DFT results

When the (0001) Zn₃Ta surface (space group P6₃/mmc) (15.5 Å film) is calculated with DFT (LDA) (remark: doubtful: it includes the strain energy of another functional's geometry), the γ_surf is 2.34 J/m².
When the (112̄0) AlIn₃N₄ surface (space group R3̄m) (8.0 Å film) is calculated with r²SCAN+rVV10, the γ_surf is 2.10 J/m².
When the (0 0 1) scheelite VSmO₄ surface (11.3 Å film) is calculated with DFT (PBEsol), the γ_surf is 0.67 J/m².
We ran DFT (LDA) on the (100) surface of K2CdSnS4 (space group I-4) (18.1 Å film) (remark: doubtful: it includes the strain energy of another functional's geometry) and found that its γ_surf is 0.31 J/m².
We ran DFT (PBEsol) on the (100) surface of HfRuSi (space group Pnma) (15.9 Å film) and found that its γ_surf is 2.85 J/m².
When the (1 0 0) ZnCuMg₄ surface (space group I422) (13.1 Å film) is calculated with optB88-vdW (remark: doubtful: it includes the strain energy of another functional's geometry), the γ_surf is 0.93 J/m².
We ran DFT (PBEsol) on the (001) surface of ScBiO3 (space group P21/c) (11.3 Å film) and found that its γ_surf is 0.48 J/m².
We ran DFT (r2SCAN) on the (100) surface of MgNi6In5 (space group C2/m) (13.1 Å film) and found that its γ_surf is 1.10 J/m².